## AlCu intermetallic [R-3m, No. 166], neutral Cu on the Al site (CuAl), 32-atom cell
DFT (PBE) results
average outward relaxation of the first-neighbor shell around the defect: -0.019 angstrom
maximum host-atom displacement: 0.053 angstrom

## MgCl2 [P42/mnm], neutral Mg vacancy, under -1% of biaxial strain in the (001) plane, 24-atom cell
DFT (PBE) results
average outward relaxation of the first-neighbor shell around the defect: 0.065 angstrom
maximum host-atom displacement: 0.091 angstrom

## GeSc2Te4 [I-4m2], neutral Sc vacancy (site 1 of 2), 35-atom cell
DFT (r2SCAN) results
average outward relaxation of the first-neighbor shell around the defect: 0.062 angstrom
maximum host-atom displacement: 0.122 angstrom

## Be3ZnO4 [Amm2], neutral Be-on-Zn antisite, 32-atom cell
DFT (PBE) results
average outward relaxation of the first-neighbor shell around the defect: -0.234 angstrom
maximum host-atom displacement: 0.248 angstrom

## zirconium titanium nitride (ZrTiN2) [Amm2, No. 38], neutral N monovacancy (VN) (site 2 of 6), 24-atom cell
DFT (r2SCAN) results
average outward relaxation of the first-neighbor shell around the defect: 0.064 angstrom
maximum host-atom displacement: 0.117 angstrom

## AuCdSb [F-43m], neutral Sb vacancy, 24-atom cell
DFT (PBEsol) results
average outward relaxation of the first-neighbor shell around the defect: 0.077 angstrom
maximum host-atom displacement: 0.168 angstrom

## TaMoS3Se [P3m1, No. 156], neutral Mo monovacancy (VMo), 24-atom cell
r2SCAN+D3(BJ) results
average outward relaxation of the first-neighbor shell around the defect: 0.069 angstrom
maximum host-atom displacement: 0.083 angstrom

## W2MoSi6 [C2/m], neutral Si vacancy (next to 3 Mo, 5 Si and 2 W), 27-atom cell
DFT (PBE) results
average outward relaxation of the first-neighbor shell around the defect: -0.021 angstrom
maximum host-atom displacement: 0.115 angstrom